Calculations on ordered AlAs0.75Sb0.25 in #156 with r2SCAN meta-GGA yield a ΔE_f of -0.5 eV/atom.
Calculations on Co2Si3 in P-3m1 with revTPSS yield a ΔE_f of -0.6 eV/atom.
Calculations on TaNiB4 in #65 with TM (remark: doubtful: it includes the strain energy of another functional's geometry) yield a ΔE_f of -0.3 eV/atom.
With r2SCAN meta-GGA, we obtain for CdCu6Si in #187 a ΔE_f of 0.0 eV/atom.
Calculations on ScAuPtZn in #216 with DFT-LDA yield a ΔE_f of -0.8 eV/atom.
With PBEsol+D3(BJ), we obtain for rocksalt strontium monoxide in #225 (remark: doubtful: it includes the strain energy of another functional's geometry) a ΔE_f of -2.9 eV/atom. Measurements on it find a formation enthalpy of -141 kcal/mol (rock salt).
With r2SCAN meta-GGA, we obtain for Nb6CN2 in #162 a ΔE_f of -0.9 eV/atom.
With vdW-DF-C09, we obtain for Mg6CdO7 in #71 (remark: doubtful: it includes the strain energy of another functional's geometry) a ΔE_f of -2.8 eV/atom.
Calculations on HfGe in #194 (started as wurtzite) with PET-OMAD-S (machine-learned potential) yield a ΔE_f of -0.2 eV/atom.
Calculations on bismuth orthoniobate (BiNbO4) in #88 with HSE06 hybrid DFT yield a ΔE_f of -2.1 eV/atom.
With AM05, we obtain for La3FeSn in #99 a ΔE_f of -0.3 eV/atom.
With DFT-LDA, we obtain for Cd2SnSiAs4 in #82 (remark: doubtful: it includes the strain energy of another functional's geometry) a ΔE_f of -0.1 eV/atom.
With r²SCAN+D3(BJ), we obtain for Lu2Si2S7 in #12 (remark: doubtful: it includes the strain energy of another functional's geometry) a ΔE_f of -1.4 eV/atom.
Calculations on Ca2GeI6 in R-3m with rVV10 yield a ΔE_f of -1.6 eV/atom.
With GGA-PBEsol, we obtain for Pt8Ni2ZnHg in #139 a ΔE_f of -0.1 eV/atom.
With SevenNet-0 (machine-learned potential), we obtain for cubic spinel zinc indate a ΔE_f of -1.5 eV/atom.
Calculations on AgAuAl2S4 in #82 with TM yield a ΔE_f of -0.6 eV/atom.
With GGA-PBEsol, we obtain for MgCdZn4Se2Te4 in #21 a ΔE_f of -0.5 eV/atom.
Calculations on Co2NiIn3 in C2/m with GGA-PBEsol yield a ΔE_f of 0.2 eV/atom.
With vdW-DF3-opt1, we obtain for Zn2Sn2S3Se in #8 (remark: doubtful: it includes the strain energy of another functional's geometry) a ΔE_f of -0.6 eV/atom.
With DFT-LDA, we obtain for germanium(II) selenide (GeSe) in #87 a ΔE_f of -0.1 eV/atom. In the lab, GeSe (Pnma) shows a formation enthalpy of -50.3 kJ/mol (298.15 K).
With optPBE-vdW, we obtain for MgAl2Te4 in #125 a ΔE_f of -0.5 eV/atom.
Calculations on Zr3InB4 in #47 with r2SCAN meta-GGA yield a ΔE_f of -0.8 eV/atom.
Calculations on InNbO4 in C2/m with SevenNet-l3i5 (machine-learned potential) yield a ΔE_f of -2.2 eV/atom.